Calculated properties

TiSi2 (space group Fddd), H_i diffusion
functional: PBEsol on rescaled r2SCAN geometries
remark: not checked against measurements
migration energy for three-dimensional diffusion excluding zero-point energy: 0.48 eV
activation energy for three-dimensional migration including r2SCAN zero-point energy: 0.45 eV

MoP (space group P-6m2), H_i diffusion
functional: r2SCAN+rVV10 on rescaled r2SCAN geometries
remark: not checked against measurements
migration energy for three-dimensional diffusion excluding zero-point energy: 1.75 eV
activation energy for three-dimensional migration including r2SCAN zero-point energy: 1.77 eV

Ta (space group Im-3m), O_i diffusion
functional: DFT-r2SCAN
remark: this method missed its lab check on diffusivities
migration energy for three-dimensional diffusion excluding zero-point energy: 1.05 eV
3D migration energy barrier E_m with zero-point correction: 1.03 eV

Ni3Si (space group Pm-3m), N_i diffusion
functional: PBEsol on rescaled r2SCAN geometries
remark: not checked against measurements; reaching this path from the most stable site may cost more
migration energy for three-dimensional diffusion excluding zero-point energy: 1.35 eV
activation energy for three-dimensional migration including r2SCAN zero-point energy: 1.31 eV

Mo3Al (space group Pm-3n), H_i diffusion
functional: r2SCAN+rVV10 on rescaled r2SCAN geometries
remark: not checked against measurements
migration energy for three-dimensional diffusion excluding zero-point energy: 0.33 eV
activation energy for three-dimensional migration including r2SCAN zero-point energy: 0.32 eV

Cu (space group Fm-3m), Ar migration by the interstitial mechanism, at rest Ar takes a site of Cu and pushes that atom out
functional: r2SCAN+rVV10 on rescaled r2SCAN geometries
remark: not checked against measurements; the small cell strains the interstitial, raising its energy; the small cell strains the saddle, raising its energy; reaching this path from the most stable site may cost more
migration energy for three-dimensional diffusion excluding zero-point energy: 0.37 eV
activation energy for three-dimensional migration including r2SCAN zero-point energy: 0.38 eV

IrAl (space group Pm-3m), H_i diffusion
functional: RPBE on rescaled r2SCAN geometries
remark: not checked against measurements; the real crystal is probably full of vacancies, unlike this ideal one
migration energy for three-dimensional diffusion excluding zero-point energy: 0.60 eV
activation energy for three-dimensional migration including r2SCAN zero-point energy: 0.61 eV

Ti (space group P63/mmc), C_i diffusion
functional: PBEsol on rescaled r2SCAN geometries
remark: the same calculation in r2SCAN missed its lab check on diffusivities
migration energy for three-dimensional diffusion excluding zero-point energy: 1.95 eV
activation energy for three-dimensional migration including r2SCAN zero-point energy: 1.91 eV

IrSi (space group Pnma), H migration by the interstitial mechanism
functional: DFT-r2SCAN
remark: not checked against measurements
migration energy for three-dimensional diffusion excluding zero-point energy: 0.48 eV
3D migration energy barrier E_m with zero-point correction: 0.50 eV

Fe (space group Im-3m), N_i diffusion, ferromagnetically ordered
functional: PBEsol on rescaled RPBE geometries
remark: the same calculation in RPBE missed its lab check on diffusivities
migration energy for three-dimensional diffusion excluding zero-point energy: 0.66 eV
migration energy E_m for three-dimensional diffusion including RPBE ZPE: 0.64 eV

CuAl2 (space group I4/mcm), Cl_i diffusion
functional: r2SCAN+rVV10 on rescaled r2SCAN geometries
remark: not checked against measurements
migration energy for three-dimensional diffusion excluding zero-point energy: 2.03 eV
activation energy for three-dimensional migration including r2SCAN zero-point energy: 2.02 eV

TiAl (space group P4/mmm), C_i diffusion
functional: PBEsol on rescaled r2SCAN geometries
remark: not checked against measurements; run without spin, though r2SCAN would give the crystal moments; reaching this path from the most stable site may cost more
migration energy for three-dimensional diffusion excluding zero-point energy: 2.61 eV
activation energy for three-dimensional migration including r2SCAN zero-point energy: 2.56 eV